| Compound | Symmetry | Case | Functional | Heat of solution of K on In's site [eV] | Heat of solution of K on In's site at saturation [eV] | Change of volume by one atom of K on In's site [Å³] |
|---|---|---|---|---|---|---|
| In | I4/mmm | dilute K solute | r²SCAN | -0.35 | 0.98 | 14.4 |